Simulation summary

the Nb2TcRhAs2(2 1 0) surface (space group P21/m, #11) was studied in PET-MAD, where its N2 dissociation TS energy from a machine-learning potential on structures it optimized equals -0.40 eV, its ΔE_ads of undissociated N2 (relaxed and computed with an ML potential) equals -1.25 eV and its N2 dissociation final-state energy EFS (adjacent fragments, ML potential energies and geometries) equals -1.70 eV.